| Compound | Space group | Case | Functional | Remark | Result |
|---|---|---|---|---|---|
| single Si vacancy in the near-interface region of Al2O3 on (001)-oriented Si | - | 8.6 Å into the Si from interface 2, the lower (001) face of Si against Al2O3, at a site bonded to 4 Si | hybrid DFT (HSE06) | one site in one model; a broken-symmetry spin state; this method missed its lab check | vertical CTL (+1 → 0) referenced to the Si VBM 0.35 eV; relaxation energy after the vertical transition from charge +1 to 0 0.18 eV; vertical CTL (0 → +1) referenced to the Si VBM 0.01 eV; relaxation energy after the vertical transition from charge 0 to +1 0.15 eV; total mass-weighted displacement, +1/0 2.3 amu^½ Å |
| amorphous In-Ga-Zn-O (In:Ga:Zn = 5:1:6) | - | In atom (bonded to 5 O; to 6 O without the defect; 2.18 Å from the defect) at an O vacancy (charge +2; the missing O was bonded to 2 In and 2 Zn; nearest metals Zn at 2.1 Å, In at 2.2 Å, In at 2.6 Å, Zn at 2.8 Å and Zn at 3.1 Å) | LAK on r2SCAN geometries | such values missed their lab check, which had only other elements; a learned potential made the glass | C_Q(¹¹⁵In) 90 MHz |
| pristine (-111) facet of m-ZrO2 | - | surface Zr atom (bonded to 6 O and H; 1.4 Å below the adsorbate-free surface's top heavy atom) beside intact adsorbed SiHMe3, coverage = 0.75/nm2 | r2SCAN ΔSCF on r2SCAN+rVV10 geometries | its lab check passed, but had no case like this; at best metastable, as a reacted form is lower; less sure for a transition metal in a compound | ΔBE(Zr 3d5/2) vs. the substrate peak -0.01 eV; Zr 3d5/2 initial-state shift vs. the substrate line -0.03 eV; Zr 3d5/2 final-state shift vs. the substrate line 0.02 eV |
| monoclinic HfO2 | P21/c | Ca on Hf's site next to a vacancy of O, on the O site with 3 Hf neighbours at a mean 2.08 Å, net spin 0 μB at charge 0 and 1 μB at charge -1, in a metastable form at charge -1 | DD-r2SCAN | from an extrapolated curve; such barriers missed their lab check, and real ones can be far lower | height of the crossing point above the initial-state minimum in the configuration coordinate diagram, electron capture at q = 0 0.03 eV |